HSE06-D3(BJ)//r2SCAN+rVV10 with a CCSD(T) cluster correction gives the etch step (*O)SiF3 + HF(g) + NH3(g) → *OH + NH3(g) + SiF4(g) (HF breaking the last Si-O back bond, with NH3 as the proton's relay; once the site has reacted with 2 HF) on amorphous SiO2 with 1.4 free OH per nm² (at the Si that starts bonded to F at 1.56, F at 1.57, F at 1.58 and O at 1.59 Å, whose 1.59 Å bond breaks, 1.45 nm² cell) (remark: r2SCAN+rVV10 missed its lab check on barriers; a barrierless path may exist; a higher saddle may lie on the way; one patch of a glass that a learned potential made; one site of one small amorphous model; the product is barely a minimum; the saddle covers only a later part of the step; the saddle covers only part of the step; the surface is metastable, as it has a lower form) a reverse barrier from the adsorbed products of 0.03 eV.
DFT-HSE06 predicts that a regular Si-O bond near the interface of SiO2 on the polar faces of Al0.25Ga0.75N (1.4 Å into the amorphous SiO2 from interface 2, the N face, (000-1), of Al0.25Ga0.75N against SiO2, total charge 0, reaction: Si-O + H2 → Si-H + H-O) (remark: one path at one site in one model; the bonds that change differ from those named; the products have a lower arrangement; not checked against measurements) has a reverse energy barrier of 1.25 eV.
r2SCAN+rVV10 gives a Si dangling bond (backed by two Si and one O) near the interface of HfO2 on Si(001) (0.6 Å into the Si from interface 2, the lower (001) face of Si against HfO2, total charge 0, reaction: among the atoms of Si-F + H2O, a step that breaks Si-F, Hf-O, O-Hf, Hf-O and O-H and forms Si-O, O-Hf, O-H, Hf-F and Hf-O) (remark: one path at one site in one model; a more direct path may be much lower; an end point may not be fully relaxed; the products have a lower arrangement; not checked against measurements) a reverse energy barrier of 0.42 eV.
HSE06-D3(BJ)//r2SCAN+rVV10 predicts that the reaction O-GaEt2* + H2O → O-GaEt(OH)* + C2H6 (co-reactant's ligand exchange; following O-H* + GaEt3 → O-GaEt2* + C2H6; the grafted Ga is bonded to one O and one OH of the surface) on wurtzite-phase ZnO(0001) ALD starting surface with 5.6 bridging hydroxyls (OH) per nm² (1.08 nm² surface cell) (remark: r2SCAN+rVV10 missed its lab check on barriers; a higher saddle may lie on the way; the barrier may be largely the molecule's release from another site; the polar slab has an unscreened field; the saddle covers only a later part of the step; the saddle covers only part of the step) has a reverse barrier from the adsorbed products of 1.49 eV.
HSE06-D3(BJ)//r2SCAN+rVV10 gives the etch step (*NH)2(*O)Si(OH) + HF(g) + HF(g) → (*NH)2(*O)SiF + HF(g) + H2O(g) (HF replacing OH, with a second HF as the proton's relay) on amorphous Si2N2O with 1.7 NH2, 3.4 OH and 3.4 NH per nm² (at the Si that starts bonded to O at 1.62, O at 1.66, N at 1.70 and N at 1.73 Å, whose 1.62 Å bond breaks, 1.18 nm² cell) (remark: r2SCAN+rVV10 missed its lab check on barriers; a higher saddle may lie on the way; its edge-sharing tetrahedra may be unusually reactive; one patch of a glass that a learned potential made; one site of one small amorphous model; the saddle covers only a later part of the step; the saddle covers only part of the step; the surface is metastable, as it has a lower form) a reverse barrier from the adsorbed products of 1.00 eV.
rev-vdW-DF2//r2SCAN+rVV10 gives the reaction AlMe3 → AlMe2* + Me* (dissociative adsorption) on bare rutile TiO2(110) (1.15 nm² cell) (remark: r2SCAN+rVV10 missed its lab check on barriers; a barrierless path may exist; other bonds change too; sensitive to the slab's thickness) a barrier for the reverse reaction of 0.31 eV.
RPBE//r2SCAN+rVV10 predicts that the reaction NH3(g) + CH3* → NH2* + CH4(g) (exchange with a surface group; the molecule's H atom bonds to the surface group's C atom, and the rest of the molecule stays on the surface) at a surface Ga atom on otherwise uncovered (10-10) GaN at a lateral lattice strain of −1.5% (with an H-terminated N neighbour, 1.28 nm² supercell) (remark: not checked against measurements; a higher saddle may lie on the way; the barrier may be largely the molecule's release from another site; the saddle covers only a later part of the step; the saddle covers only part of the step) has a reverse barrier from the adsorbed products of 0.72 eV.
RPBE//r2SCAN+rVV10 gives the etch step Cl(g) → Cl (on its neighbour Si), with the surface's Si-Si parted (the first reaction of Cl• near the C-Si back bond of (*Si)2CCl2; once the site has reacted with 1 Cl2; C in place of the reacting Si atom) on Si(100)-(2×1), with one Cl on each dimer atom (1.18 nm² cell) (remark: r2SCAN+rVV10 missed its lab check on barriers; a lower path may exist; another bond may react more easily; includes the strain of a crowded layer; its electronic state is in doubt; semilocal DFT tends to lower or remove radicals' barriers; the etchant has already bound at the start; the path was followed in a higher electronic state; the saddle covers only part of the step; the saddle may be that of another motion) a reverse activation barrier, Ea,rev of 0.98 eV.